| compound | theory | remark | electronic reaction energy [eV] | reaction free energy with each gas at 1 bar (200 °C) [eV] | reaction free energy with each gas at 1 bar (300 °C) [eV] | reaction free energy with each gas at 1 bar (400 °C) [eV] |
|---|---|---|---|---|---|---|
| reaction Mo(N(CH3)2)4(g) + 4 H2(g) → Mo(s) + 2 N2(g) + 8 CH4(g) | RPBE//rev-vdW-DF2 | this method missed its lab check, putting depositions too far uphill | -7.71 | -11.17 | -11.91 | -12.62 |
| reaction Ru(CH2CHCHCH2)(CO)3(g) + H2(g) → Ru(s) + 2 C2H4(g) + 3 CO(g) | optB88-vdW//rev-vdW-DF2 | this method missed its lab check, putting depositions too far uphill | 2.61 | 0.27 | -0.20 | -0.65 |